DFT results

[r2SCAN+rVV10] NiPtS2 [Pmmm]: formation energy = -0.48 eV per atom
[r2SCAN+D4] triclinic SiPNCl6 [P-1, #2]: net magnetic moment = 0.00 μB per atom